Calculated properties

Task: estimate the r²SCAN result for Li$_5$Pt$_3$Sb$_3$ in I$\bar{4}$m2, No. 119 (anion: Sb).
Answer: reaction energy for hydrolysis to SbH$_3$ -0.60 eV per H₂O